Simulation summary

## orthorhombic CaAlF$_5$ (No. 20)
HSE06 hybrid DFT results
computed minimum direct band gap: 9.63 eV

## monoclinic LiN$_3$ (No. 12)
r2SCAN meta-GGA results
computed minimum direct band gap: 4.65 eV